Calculated properties

Compound; Space group; Functional; Maximum sphere-projected spin moment [μ_B]
Mn2Pt3Al; No. 65; DFT (r2SCAN); 4.09
Y2FeCoAl4; Amm2; DFT (r2SCAN); 2.21